Task: estimate the r²SCAN result for orthorhombic SnHfGaBiO8 (Imm2).
Answer: net moment 0.0 μB/atom

Task: estimate the r²SCAN result for monoclinic Nb6SnO16 (C2/c).
Answer: net moment 0.0 μB/atom

Q: What does HSEsol give for Rb13NaMgGe16 (P21/c)?
A: The net moment is 0.0 μB/atom.

Task: estimate the r²SCAN+rVV10 result for tetragonal ordered RbSn0.25Ge0.25Si0.5 (I-4).
Answer: net moment 0.0 μB/atom

Task: estimate the r²SCAN result for orthorhombic Tc2P (Pnma).
Answer: net moment 0.0 μB/atom

Q: What does r²SCAN give for orthorhombic TaGa2CuN4 (Pmn2_1)?
A: The net moment is 0.0 μB/atom.

Task: estimate the r²SCAN result for tetragonal Ga3ZnPtIr3 (P4mm).
Answer: net moment 0.0 μB/atom

Q: What does r²SCAN give for VCo2 (P42/mnm)?
A: The net moment is 0.7 μB/atom.

Task: estimate the r²SCAN result for monoclinic ordered Li4Ba1.5Ca1.5Si2N6 (P2).
Answer: net moment 0.0 μB/atom

Task: estimate the HSE06+D3 result for monoclinic BiLaO4 (P2/c).
Answer: net moment 0.0 μB/atom

Q: What does r²SCAN give for monoclinic KVO4H2 (P2_1)?
A: The net moment is 0.0 μB/atom.

Q: What does r²SCAN+rVV10 give for tetragonal Al6RbO2N5 (P-4m2)?
A: The net moment is 0.0 μB/atom.